| crystal | space group | functional | σ_abs/V for a small spherical nanoparticle in water at λ = 400–700 nm [μm²/μm³] | σ_abs/V for a small spherical nanoparticle in water at λ = 700–1350 nm [μm²/μm³] |
|---|---|---|---|---|
| HfZr2Pd4P4 | Pm | DFT (r2SCAN) | 12 | 3.6 |
| CaZnGa2Al | I-4m2 | DFT (r2SCAN) | 9.9 | 6.4 |